First-principles data

a shorted MFM stack of RuAl(110)/o-Hf₀.₅Zr₀.₅O₂(001) (Pca21)/RuAl(110) (8 cation planes thick, ordered alloy, CsCl-type RuAl strained to fit the film, abrupt single-domain model, polarization counted from cubic fluorite, with 1/2 O removed for each outermost cation at its top interface, polarized away from the top interface, at the interface that the polarization points away from) was studied in r²SCAN+rVV10 (remark: not checked against measurements), where its N_contacts/A for Zr(film)–Al(electrode) equals 6.3 per nm², its min. contact length (film Zr to electrode Al) equals 2.87 Å, its average Zr–Al contact length (Zr in the film, Al in the electrode) equals 3.22 Å, its N_contacts/A for Hf(film)–Al(electrode) equals 5.0 per nm², its min. contact length (film Hf to electrode Al) equals 3.07 Å and its average Hf–Al contact length (Hf in the film, Al in the electrode) equals 3.25 Å.